compound & space group & system & theory & remark & result \\
\hline
LaYO3 & Imma & - & DD-r2SCANH & - & computed minimum direct band gap 6.080 eV \\
U2Zr & P6/mmm & - & HSE03 & - & computed band gap 0.00 eV \\
Gd2MoO2 & I4/mmm & +1% uniaxial strain along [001] & r2SCAN & - & magnetic moment per atom 3.60 μB per atom \\
HfFe4Pt & F-43m & spins parallel & r2SCAN & - & magnetic moment per atom 1.64 μB per atom \\
Zr4N5 & #12 & - & r2SCAN & - & atomic volume 13.2 Å^3/atom \\
LuInSc2Tl4Se8 & #12 & - & PBEsol & - & R(589 nm) 38.96 %; index of refraction n for 589 nm light 4.220; optical constant k at λ = 589 nm 0.638; index of refraction n for 193 nm light 1.018; optical constant k at λ = 193 nm 2.010 \\
BeCd3TeS3 & #38 & - & PBEsol & - & electron effective mass 0.15 m₀ \\
KPtF3 & #221 & - & PBEsol & - & density of states within about 0.2 eV of the Fermi energy 0.255 states/eV per atom; Hill-averaged shear modulus GH 12.01 GPa; E_VRH 34.37 GPa; elastic constant C11 135.3 GPa; elastic constant C12 57.31 GPa; elastic constant C44 3.89 GPa \\
Rb4IrS4 & #12 & - & HSE06 & not the ground state; without LO-TO splitting & ω_max(Γ) 386 cm⁻¹ \\
Zr3TiPt4Pd8 & #139 & - & r2SCAN & - & formation energy -0.90 eV atom⁻¹ \\
KInBr3 & #146 & - & PBEsol & - & computed minimum direct band gap 1.519 eV \\
Ti6CrCo5 & Cmmm & - & MACE-MPA-0 (machine-learned potential) & without LO-TO splitting & ω_max(Γ) 327 cm⁻¹ \\
SmNiSi & #109 & - & PBEsol+SOC & - & density of states within about 0.2 eV of the Fermi energy 3.349 states/eV per atom; maximum local spin moment 5.274 μ_B; highest atom-resolved orbital moment mL in absolute value 2.076 μ_B \\
CaVS3 & #62 & - & r2SCAN+rVV10 & - & magnetic moment per atom 0.20 μB per atom \\
MgV2O2F8 & #12 & biaxial ε∥ = -1%, (001) plane & HSE06+D3 & - & lattice parameter along the a axis 8.436 Å; unit-cell parameter b 6.346 Å; c 7.647 Å; mass per unit volume 2.801 g/cm^3; average nearest-neighbor distance 1.747 Å; distance from oxygen to the closest atom in its first coordination shell 1.544 Å \\
antiperovskite Ti3InN & - & uniaxial strain ∥ [001]: -0.8% & MS-PBEl & - & atomic volume 14.8 Å^3/atom \\
Sc4ZrN5 & #87 & biaxial ε∥ = -1%, (100) plane & r2SCAN & - & c 4.465 Å; mass per unit volume 5.005 g/cm^3; average nearest-neighbor distance 2.228 Å; distance from nitrogen to the closest atom in its first coordination shell 2.225 Å; longest center-to-vertex distance in the N coordination polyhedron 2.275 Å; lattice strain perpendicular to the (100) planes 0.497 % \\
In3Ga3Se4Te2 & - & 2D form & PBE0@PBE & doubtful & conduction band minimum below the vacuum level 3.64 eV \\
PdNO2F6 & #65 & - & rev-vdW-DF2 & - & atomic volume 12.6 Å^3/atom \\
Rb3SbF6 & #146 & biaxial ε∥ = -2%, (0001) plane & PBEsol & doubtful & direction-averaged hole mass mh (harmonic mean) 4.639 m₀ \\
K2I3Br & #12 & - & DD-RSH-CAM & - & computed band gap 4.19 eV \\
Pt3Ni3GeSi2 & #119 & external pressure of 2 GPa & r2SCAN & - & lattice parameter along the a axis 3.782 Å; c 17.87 Å; mass per unit volume 11.56 g/cm^3; average nearest-neighbor distance 2.374 Å; distance from nickel to the closest atom in its first coordination shell 2.343 Å; longest center-to-vertex distance in the Ni coordination polyhedron 2.840 Å \\
Hf2TeSe6 & #162 & - & GW (G0W0 from HSE06) & - & computed band gap 2.11 eV \\
FeCoNi14 & Amm2 & - & PBEsol & - & density of states within about 0.4 eV of the Fermi energy 1.378 states/eV per atom; spin polarisation in the vicinity of the Fermi level -61.19 %; maximum local spin moment 2.680 μ_B \\